First-principles data

crystal & space group & theory & result \\
\hline
WMo2Br12 & P-31m, no. 162 & r2SCAN+U+rVV10 & electron DOS effective mass 4.1 mₑ; effective density of states in the conduction band at 300 K 2.1e+20 per cm³; spacing of the two lowest conduction bands in the spin channel of the CBM 0.27 eV; mh* 4.0 mₑ; hole density-of-states effective mass 9.3 mₑ; Nv at 300 K 7.1e+20 per cm³ \\
NaLiCO3 & P1 & r2SCAN & electron DOS effective mass 0.75 mₑ; effective density of states in the conduction band at 300 K 1.6e+19 per cm³; spacing of the two lowest CBs 0.41 eV; mh* 10 mₑ; hole density-of-states effective mass 12 mₑ; Nv at 300 K 9.9e+20 per cm³ \\
melilite-type Ca2CoSi2O7 & - & r2SCAN+U & electron DOS effective mass 0.49 mₑ; effective density of states in the conduction band at 300 K 8.7e+18 per cm³; spacing of the two lowest conduction bands in the spin channel of the CBM 0.56 eV; mh* 22 mₑ; hole density-of-states effective mass 15 mₑ; Nv at 300 K 1.4e+21 per cm³ \\
sodium hydrogen phosphoramidate & P63, no. 173 & r2SCAN & electron DOS effective mass 0.51 mₑ; effective density of states in the conduction band at 300 K 9.1e+18 per cm³; spacing of the two lowest CBs 2.73 eV; mh* 16 mₑ; hole density-of-states effective mass 13 mₑ; Nv at 300 K 1.2e+21 per cm³ \\
Cs3(B12H12)At & R-3m, no. 166 & r2SCAN & electron DOS effective mass 0.39 mₑ; effective density of states in the conduction band at 300 K 6.2e+18 per cm³; spacing of the two lowest CBs 0.55 eV; mh* 1.6 mₑ; hole density-of-states effective mass 8.2 mₑ; Nv at 300 K 5.9e+20 per cm³ \\
C4H8N2OS & P21/c, no. 14 & r2SCAN+rVV10 & electron DOS effective mass 3.3 mₑ; effective density of states in the conduction band at 300 K 1.5e+20 per cm³; spacing of the two lowest CBs 0.00 eV; mh* 17 mₑ; hole density-of-states effective mass 12 mₑ; Nv at 300 K 1e+21 per cm³ \\
CsRbNaP & P-3m1 & r2SCAN+rVV10 & electron DOS effective mass 0.20 mₑ; effective density of states in the conduction band at 300 K 2.3e+18 per cm³; spacing of the two lowest CBs 1.55 eV; mh* 4.5 mₑ; hole density-of-states effective mass 13 mₑ; Nv at 300 K 1.1e+21 per cm³ \\
pyrite-type manganese diselenide & - & r2SCAN & electron DOS effective mass 4.8 mₑ; effective density of states in the conduction band at 300 K 2.7e+20 per cm³; spacing of the two lowest conduction bands in the spin channel of the CBM 0.00 eV; mh* 0.74 mₑ; hole density-of-states effective mass 0.85 mₑ; Nv at 300 K 2e+19 per cm³ \\
SrCa2Cl6 & P-31m & r2SCAN+rVV10 & electron DOS effective mass 2.1 mₑ; effective density of states in the conduction band at 300 K 7.4e+19 per cm³; spacing of the two lowest CBs 0.30 eV; mh* 2.8 mₑ; hole density-of-states effective mass 4.2 mₑ; Nv at 300 K 2.2e+20 per cm³ \\
Al2TeO6 & P42/mnm & r2SCAN & electron DOS effective mass 0.46 mₑ; effective density of states in the conduction band at 300 K 7.9e+18 per cm³; spacing of the two lowest CBs 0.75 eV; mh* 1.4 mₑ; hole density-of-states effective mass 1.4 mₑ; Nv at 300 K 4e+19 per cm³ \\
monoclinic silver rhodanide & - & r2SCAN & electron DOS effective mass 2.0 mₑ; effective density of states in the conduction band at 300 K 6.9e+19 per cm³; spacing of the two lowest CBs 0.16 eV; mh* 1.4 mₑ; hole density-of-states effective mass 2.2 mₑ; Nv at 300 K 8e+19 per cm³ \\
BaWS4 & P21/c, no. 14 & r2SCAN+rVV10 & electron DOS effective mass 2.7 mₑ; effective density of states in the conduction band at 300 K 1.1e+20 per cm³; spacing of the two lowest CBs 0.01 eV; mh* 1.7 mₑ; hole density-of-states effective mass 1.9 mₑ; Nv at 300 K 6.6e+19 per cm³ \\
Li2FeP2O7 & P21, no. 4 & r2SCAN+U & electron DOS effective mass 17 mₑ; effective density of states in the conduction band at 300 K 1.7e+21 per cm³; spacing of the two lowest conduction bands in the spin channel of the CBM 0.13 eV; hole density-of-states effective mass 23 mₑ; Nv at 300 K 2.8e+21 per cm³; ΔE to next VB (same spin) 1.46 eV \\
KLiInCl3 & P21/m, no. 11 & r2SCAN+rVV10 & electron DOS effective mass 4.4 mₑ; effective density of states in the conduction band at 300 K 2.3e+20 per cm³; spacing of the two lowest CBs 0.00 eV; mh* 6.1 mₑ; hole density-of-states effective mass 9.6 mₑ; Nv at 300 K 7.4e+20 per cm³ \\
K2ScNpSe4 & P2/m, no. 10 & r2SCAN+rVV10 & electron DOS effective mass 0.61 mₑ; effective density of states in the conduction band at 300 K 1.2e+19 per cm³; spacing of the two lowest conduction bands in the spin channel of the CBM 0.06 eV; spin splitting between the conduction band edges 0.17 eV; mh* 0.74 mₑ; hole density-of-states effective mass 1.3 mₑ \\
Cs3Rb(TeO3)2 & P-3m1 & r2SCAN+rVV10 & electron DOS effective mass 2.5 mₑ; effective density of states in the conduction band at 300 K 9.8e+19 per cm³; spacing of the two lowest CBs 0.69 eV; mh* 4.6 mₑ; hole density-of-states effective mass 9.9 mₑ; Nv at 300 K 7.8e+20 per cm³ \\